r2SCAN-D4//ωB97X-D3(BJ) run on product complex for the gas-phase protonolysis reaction Co(CH2CHCH2)(CO)3 + HI → CoI(CO)3 + CH3CHCH2, singlet (remark: not checked against measurements) finished: H_rel (298 K, separated reactants as zero) = -82.5 kJ/mol
r2SCAN-D4//ωB97X-D3(BJ) run on product-side complex on the gas-phase abstraction pathway from Si(OCH3)4 + O to Si(OCH2)(OCH3)3 + OH, triplet (remark: not checked against measurements) finished: H_rel (298 K, separated reactants as zero) = -68.8 kJ/mol
r2SCAN-D4//ωB97X-D3(BJ) run on product complex of the gas-phase abstraction NbH3Cp2 + O → NbH2Cp2 + OH, triplet (remark: not checked against measurements) finished: H_rel (298 K, separated reactants as zero) = -208.9 kJ/mol
r2SCAN-D4//ωB97X-D3(BJ) run on reactant complex of the gas-phase abstraction Ir(EtCp)(CO)2 + OH → Ir(cyclo[C(CHCH3)CHCHCHCH])(CO)2 + H2O, doublet (remark: not checked against measurements) finished: H_rel (298 K, separated reactants as zero) = -77.1 kJ/mol